DFT results

trimolybdenum silicide (Pm3̄n), Cr3Si-type structure, in tension along [110], other stresses relaxed by r²SCAN (remark: not checked against measurements; approximate; only a few wavevectors were tested) -> true stress at the onset of the first instability (soft phonon mode) 30.9 GPa, critical engineering tensile strain εc for the first lattice instability 19.0 %
elemental silver (Fm3̄m), in tension along [111], other stresses relaxed by r²SCAN (remark: not checked against measurements; approximate; only a few wavevectors were tested) -> ideal strength (true stress, limited by elastic instability) 8.72 GPa, critical engineering tensile strain εc for the first lattice instability 9.3 %
metallic rhodium (Fm3̄m), in tension along [221], other stresses relaxed by r²SCAN (remark: not checked against measurements; approximate; only a few wavevectors were tested) -> true stress at the onset of the first instability (soft phonon mode) 22.7 GPa, critical engineering tensile strain εc for the first lattice instability 8.0 %